compound & symmetry & system & method & remark & result \\
\hline
one Pd atom on suspended graphene with a V2 defect whose 4 dangling-bond atoms are exchanged alternately for N and O & - & - & RPBE on r2SCAN+rVV10 geometries & the same calculation in r2SCAN+rVV10 missed its lab check; may not be converged & transition-state energy for penetration relative to the free atom -0.17 eV; energy difference between the penetration transition state and an adatom on the pristine sheet, positive if the transition state is higher 0.49 eV \\
the reaction Ru(Me-amd)2(CO)* → Ru(Me-amd)(CO)* + Me-amd* on Al-terminated RuAl(100) & - & Me-amd: N,N'-dimethylacetamidinate & optB88-vdW//rev-vdW-DF2 & this method puts whole depositions too far uphill & reaction energy at infinite separation of the adsorbed species -0.80 eV \\
Ga1 P1 & P6$_3$mc & prism-plane stacking fault with (11-20) fault plane, R = 1/2[1-101], 31 Å between successive fault planes & r²SCAN & not checked against measurements & theoretical bandgap narrowing 0.068 eV; VBM shift relative to the perfect crystal 0.046 eV; CBM shift relative to the perfect crystal -0.022 eV \\
MoO(C$_2$H$_5$)Cl$_3$* fragmentation step giving MoOCl$_3$* + C$_2$H$_5$* on an Mo(110) slab & - & - & harmonic transition-state theory on r2SCAN+rVV10//rev-vdW-DF2 & the same calculation in rev-vdW-DF2 missed its lab check on barriers; only an estimate, as no saddle converged & log₁₀ of the forward rate constant k$_f$ (s⁻¹) at 200 °C 10.4; log₁₀ of the forward rate constant k$_f$ (s⁻¹) at 300 °C 10.8; log₁₀ of the forward rate constant k$_f$ (s⁻¹) at 400 °C 11.1; 300 °C reverse rate constant per site at unit coverages, log10(k/s⁻¹) -1.0 \\
Mo1 Ni3 & Pmmn & top surface (011), transport within that plane at right angles to [100], monocrystalline, completely diffuse boundary scattering, cell chosen with a < b & r2SCAN + a Boltzmann size-effect model & not checked against measurements; its bulk resistivity comes from a calculation that missed its lab check & resistivity at 295 K for a film thickness of 5 nm 49.2 μΩ-cm; resistivity at 295 K for a film thickness of 10 nm 40.2 μΩ-cm; resistivity at 295 K for a film thickness of 20 nm 35.4 μΩ-cm \\
otherwise clean AlAs(110) surface & - & reaction C2H5* → H* + C2H4(g) (β-hydride elimination; the group's β H atom goes to a surface As atom that is bonded to its site) at two bonded surface atoms (Al-C2H5 and bare As), 1.36 nm² surface cell & RPBE//r2SCAN+rVV10 & not checked against measurements & reaction energy to the separated products 1.30 eV; reaction energy ΔE before by-product desorption, products adsorbed 1.06 eV; desorption energy E$_{des}$ (gaseous product) 0.24 eV \\
electron-attachment-induced cleavage of vapor-phase TaHCl$_4$ into neutral TaHCl$_3$ and the atomic chlorine anion & - & - & PBE0-D3(BJ)//ωB97X-D3(BJ) & not checked against measurements & 0 K thermochemical threshold energy 0.48 eV \\
Al1 Ti1 & P4/mmm & freestanding NW (wire axis ∥ [110], D = 0.6 nm), indices of the four-atom cell, 5 atoms per repeat, as Al3Ti2 & PBEsol on rescaled r2SCAN geometries & - & largest local magnetic moment on any atom 0.59 μB; minimum local magnetic moment (negative if antiparallel to the largest) -0.01 μB; sum of local magnetic moments per 5-atom cell 0.81 μB \\
a rearranged form of bare monoclinic HfO2(001), after replacing 2.8 O per nm² by 2 Cl each & - & 1.05 nm² cell & rev-vdW-DF2//r2SCAN+rVV10 & a rebuilt layer, which a real surface needn't reach & vacuum level shift relative to the unmodified surface, referenced to the electrostatic potential deep in the slab 0.08 eV \\
ZB InAs & - & substitutional Al on the In site, electrically neutral & r²SCAN & - & Al–As distance to the 4 nearest As neighbors 2.49 Å \\
gas-phase dissociation MoCp2(OH)⁺ → MoCp2⁺ + OH & - & - & ωB97M-V//ωB97X-D3(BJ) & not checked against measurements & energy change on dissociation at 0 K 3.37 eV \\
the gas-phase dissociative electron attachment e⁻ + Mo(MeCp)(CO) → Mo(CO)⁻ + MeCp & - & - & ωB97M-V//ωB97X-D3(BJ) & not checked against measurements; a ground state's spin is unsure; spin-contaminated & 0 K thermochemical threshold energy 3.22 eV \\
Si-terminated MnP-type RhSi(011) with Ag substituted for one Rh atom 0.8 Å below the surface & - & axis convention b < a < c & r2SCAN+rVV10 on rescaled rev-vdW-DF2 geometries & the same calculation in rev-vdW-DF2 missed its lab check on pure metals & Ag_Rh defect formation energy with chemical potentials from solid Ag and solid Rh 1.68 eV; E$_{segr}$ from a like site at 3.3 Å depth to this site (negative if exothermic) -0.55 eV \\
Al2Ti & Cmmm & stoichiometric crystal, with the a axis shorter than b & r2SCAN + transition-state theory with r2SCAN vibrations & this method missed its lab check on diffusion in compounds; uses lower magnetic states in which it wasn't relaxed; a lower path may exist & E$_a$(D$_f$.u., ∥ c, 300 °C) for net transport of whole formula units, non-tracer 4.21 eV; lg(D$_{∥c}$/(cm²/s)) for net, non-tracer transport of complete formula units, T = 100 °C -56.5; lg(D$_{∥c}$/(cm²/s)) for net, non-tracer transport of complete formula units, T = 300 °C -36.7; lg(D$_{∥c}$/(cm²/s)) for net, non-tracer transport of complete formula units, T = 400 °C -31.2; frequency factor D$_0$ for net mass transport of complete formula units along [001], not tracer diffusion 2 cm²/s; pressure-derived activation volume V$_a$ of the formula-unit mass-transport diffusivity (non-tracer), along [001] 1.06 atomic volumes \\
bixbyite In2O3 & Ia-3 & Zr on In's site, on the 24d site with 6 O neighbours at a mean 2.19 Å & HSE06 + a hydrogenic model with r2SCAN's band mass & less sure for a partly filled d or f shell; the host's gap may be too narrow; this method missed its lab check & (+/0) CTL above the VBM 2.58 eV; (+/0) CTL below the CBM 0.03 eV \\
a-GaZnO (Ga:Zn = 1:5) & - & O atom (bonded to 4 Zn; 2.50 Å from the defect) at an O vacancy holding one H (charge -1; as H on metal; the missing O was bonded to 4 Zn; nearest metals Zn at 1.7 Å, Zn at 2.1 Å, Zn at 2.2 Å, Zn at 2.7 Å and Ga at 3.1 Å) & r²SCAN & such values missed their lab check; a learned potential made the glass; it may ionize in a larger cell; metals trap two of the electrons, and in HSE06 such forms are almost never as stable as charge +1 & ¹⁷O quadrupole coupling C_Q (eQV_zz/h) 2.87 MHz; EFG tensor asymmetry 0.52 \\
gas-phase dissociative ionization e⁻ + ScCl2(NHMe) → ScCl2 + NHMe⁺ (rearranged) + 2 e⁻ & - & - & r2SCAN-D4//ωB97X-D3(BJ) & not checked against measurements & 0 K thermochemical threshold energy 10.23 eV \\
aqueous Si-O scission with the HF/H$_3$O⁺ pair as the etchant (Si(OH)$_2$F-OSiH$_3$ cluster for SiO$_2$) & - & 3 additional explicit water molecules, 1 M preassociated etchant, associative pathway & r2SCAN-D4/SMD//B3LYP-D4 & this method missed its lab check & complexation free energy at 25 °C (reactant complex minus separated reactants) 22.4 kJ mol⁻¹; activation free energy ΔG‡ from the isolated reactants to TS1 at 25 °C (H transfer with formation of the Si-F bond) 53.2 kJ mol⁻¹; Gibbs free energy of the first intermediate (adduct) relative to the separated reactants at 25 °C 27.6 kJ mol⁻¹; relative free energy at 25 °C of the adduct formed as the second intermediate, with the sum of the isolated reactants set to zero 33.2 kJ mol⁻¹; ΔG‡ for Si-O bond cleavage via TS3 measured from the separated reactants at 25 °C 41.5 kJ mol⁻¹; relative Gibbs energy of the post-reaction complex (25 °C, separated reactants as zero) 16.4 kJ mol⁻¹ \\
Sr-doped tetragonal (P42/nmc) ZrO$_2$ with Sr on 3.12% of cation sites and compensating vacancies on 1.56% of O sites & - & epitaxially strained to the (001) plane of the polar phase at +1% biaxial strain, in its own lowest-energy orientation, single Zr$_{31}$SrO$_{63}$ SQS & HSE06 on r2SCAN+rVV10 geometries & not checked against measurements; the tetragonal cell is distorted, and is tetragonal only on average & theoretical bandgap (counting any defect levels) 5.58 eV \\
wurtzite GaN with La replacing Ga at the 180° domain wall on (21-30) & - & stepped IDB* (a kink each 2½ cells), propagating through movement of those kinks, net defect charge 0, one defect in each 87 Å² of wall & r2SCAN on r2SCAN+rVV10 geometries & not checked against measurements & defect–wall interaction energy, with attraction counted as positive 0.158 eV; magnitude of the defect energy difference between the two domains 0.000 eV \\
InP (F-43m) with 6.25% of the P atoms replaced by Si (1.2×10²¹ cm⁻³) & - & ordered doping with neutral centers, lattice parameters constrained to undoped r2SCAN+rVV10 values, excluding spin-orbit coupling & LAK on r2SCAN geometries & the same calculation in HSE06 missed its lab check & theoretical Δ(E$_C$ − E$_V$) on doping for the host-like band edges -0.082 eV \\
bare (010) surface of NiSi (space group Pnma, b < a and b < c) & - & surface Ni atom (bonded to 6 Si, and to Ru of the adsorbate; 1.5 Å below the adsorbate-free surface's top heavy atom) beside reacted RuO4 (split into O3Ru (on Ni and Si) and O (on Si)), coverage 0.89 × 10¹⁴ cm⁻² & r2SCAN on r2SCAN+rVV10 geometries & the thin slab distorts; the surface is metastable, as it has a lower form; other products may be lower & Bader atomic charge q(Ni) in the electronic ground state -0.61 e; Bader charge of Ni with the core hole (hole charge included) -0.18 e \\
bare Cu2O(111) & - & ordered monolayer of the phosphonic acid C6H2F5O3P (R-PO(OH)2 → RPO3H* + H*, R = pentafluorophenyl, H* on a surface anion), 3.23 molecules per nm², 2 per cell & BEEF-vdW on rev-vdW-DF2 geometries & not checked against measurements; a non-stoichiometric surface may be more stable; includes a rearrangement of the surface & energy change per molecule on reaction of the gas with the uncoated surface (negative if energy is released) -2.43 eV \\
O vacancy with one H inside, in amorphous GaZnO (cation ratio Ga:Zn = 1:2) & - & average over sites & HSE06 & a learned potential made the glass; not checked against measurements; the RPA puts such levels lower in energy; some of its traps are shallow in r2SCAN, and may ionise in a larger cell & (+/-) CTL below the CBM -0.36 eV; position of the +1/-1 charge-state transition below the conduction band bottom, once each charge state has taken any downhill hop -0.44 eV \\